{"compound": "Tl₃V₂CrO₆", "space_group": "C2/m", "method": "PBE+U", "largest spin moment on one atom [μB]": 2.980}
{"compound": "Hf₃SSe₃Te₂", "space_group": "P3m1", "method": "rev-vdW-DF2", "formation energy [eV per atom]": -1.2}
{"compound": "Zr4S5Te3", "space_group": "Pm", "method": "r2SCAN+D3(BJ)", "formation energy [eV per atom]": -1.6}
{"compound": "YIrGe2", "space_group": "Cmcm", "system": "at 6 GPa", "method": "r2SCAN meta-GGA", "lattice constant a [Å]": 4.066, "lattice constant b [Å]": 16.80, "lattice constant c [Å]": 4.333, "density [g/cm³]": 9.569, "mean distance to the nearest neighbour [Å]": 2.559, "shortest distance from Y to its first shell of neighbours [Å]": 3.088}